According to DFT (PBEsol), the F adatom on the (111) surface of cubic Cu (copper) (space group Fm-3m, cubic) (unreconstructed, with the B step (close-packed, with a triangular microfacet), on the vicinal (332) surface with terraces 11.7 Å wide, one F per 7.6 Å of step, with F in the terrace's middle, in an fcc hollow, bonded to 3 Cu of the terrace) has a height above the unrelaxed terrace of 1.38 Å and a shortest F-Cu distance of 2.06 Å.